{"formula": "(110) Ni1 Ru1 surface", "sg": "#123", "case": "5.5 Å thin film", "xc": "GGA-PBE", "surface energy [J/m2]": 2.52}
{"formula": "(112̄0) As1 In3 Sb2 surface", "sg": "#156", "case": "9.0 Å thin film", "xc": "PET-OMAD-S (machine-learned potential)", "surface energy [J/m2]": 0.41}
{"formula": "(100) Ag2 Co1 Cu1 surface", "sg": "#40", "case": "4.3 Å thin film", "xc": "EAM (force field)", "surface energy [J/m2]": 1.14}
{"formula": "(112̄0) Hg1 Se1 Te1 Zn1 surface", "sg": "#160", "case": "4.3 Å thin film", "xc": "revPBE", "remark": "doubtful: it includes the strain energy of another functional's geometry", "surface energy [J/m2]": 0.09}
{"formula": "rutile GeO2", "sg": "P42/mnm", "case": "(100) surface, 11.0 Å film", "xc": "PBE+D3(BJ)", "surface energy [J/m2]": 1.17}
{"formula": "(001) Th2S3-type titanium sesquioxide surface", "sg": "#62", "case": "16.4 Å thin film", "xc": "GGA-PBEsol", "remark": "doubtful: it includes the strain energy of another functional's geometry", "surface energy [J/m2]": 2.01}
{"formula": "(101̄0) Ge3 Ni2 surface", "sg": "#164", "case": "7.0 Å thin film", "xc": "SevenNet-l3i5 (machine-learned potential)", "surface energy [J/m2]": 0.76}
{"formula": "γ-TiAl", "sg": "P4/mmm", "case": "(110) surface, 11.9 Å film", "xc": "GGA-PBEsol", "surface energy [J/m2]": 1.81}
{"formula": "(001) Nb1 Si6 Ta2 surface", "sg": "#21", "case": "6.6 Å thin film", "xc": "r2SCAN+rVV10", "remark": "doubtful: it includes the strain energy of another functional's geometry", "surface energy [J/m2]": 2.78}
{"formula": "(010) Mo3 Nb1 Ta1 Ti1 surface", "sg": "#35", "case": "4.5 Å thin film", "xc": "PET-OMat-S (machine-learned potential)", "surface energy [J/m2]": 2.28}
{"formula": "(001) Co1 Fe2 Rh1 surface", "sg": "#63", "case": "6.2 Å thin film", "xc": "MACE-MPA-0 (machine-learned potential)", "surface energy [J/m2]": 2.03}
{"formula": "(010) Cl5 K3 Rb2 surface", "sg": "#12", "case": "8.0 Å thin film", "xc": "PET-MAD-S 1.6 (machine-learned potential)", "surface energy [J/m2]": 0.24}